DFT results

- Pb3GeSSe2Te, sheet, +1.5% uniaxial strain along a shortest lattice vector, other dimensions held: PBE (remark: doubtful) ionization energy 4.64 eV